First-principles data

1. C<sub>17</sub>H<sub>14</sub>O [P-1, no. 2]: r2SCAN + SOC spin splitting of the valence band 0.00 meV, linear-in-k valence-band spin-splitting parameter 0.00 eV Å, spin splitting of the conduction band 0.00 meV, spin-splitting parameter α of the conduction band 0.00 eV Å
2. BaCoIO<sub>6</sub> [P312, no. 149]: r2SCAN + SOC spin splitting of the valence band 64 meV, spin splitting of the conduction band 11 meV
3. Ra<sub>3</sub>CaTa<sub>2</sub>O<sub>9</sub> (radium calcium tantalum oxide) [P-3m1, no. 164]: r2SCAN + SOC spin splitting of the valence band 0.00 meV, linear-in-k valence-band spin-splitting parameter 0.00 eV Å, Δ<sub>SO</sub> (conduction band) 0.25 eV, spin splitting of the conduction band 0.00 meV, spin-splitting parameter α of the conduction band 0.00 eV Å
4. Ag3PO4 [P-43n]: r2SCAN + SOC spin splitting of the valence band 0.00 meV, spin splitting of the conduction band 0.00 meV
5. Ba<sub>2</sub>Nb<sub>6</sub>O<sub>15</sub>(TeO<sub>3</sub>)<sub>2</sub> [C2/m, no. 12]: r2SCAN + SOC spin splitting of the valence band 0.00 meV, linear-in-k valence-band spin-splitting parameter 0.00 eV Å, spin splitting of the conduction band 0.00 meV, spin-splitting parameter α of the conduction band 0.00 eV Å
6. C<sub>11</sub>H<sub>16</sub>N<sub>2</sub>O<sub>2</sub>S [P-1, no. 2]: r2SCAN + SOC spin splitting of the valence band 0.00 meV, linear-in-k valence-band spin-splitting parameter 0.00 eV Å, spin splitting of the conduction band 0.00 meV, spin-splitting parameter α of the conduction band 0.00 eV Å
7. Tl6SnBr8 [R-3]: r2SCAN + SOC spin splitting of the valence band 0.00 meV, linear-in-k valence-band spin-splitting parameter 0.00 eV Å, spin splitting of the conduction band 0.00 meV, spin-splitting parameter α of the conduction band 0.00 eV Å
8. C<sub>13</sub>H<sub>19</sub>NO<sub>3</sub> [P-1, no. 2]: r2SCAN + SOC spin splitting of the valence band 0.00 meV, linear-in-k valence-band spin-splitting parameter 0.00 eV Å, spin splitting of the conduction band 0.00 meV, spin-splitting parameter α of the conduction band 0.00 eV Å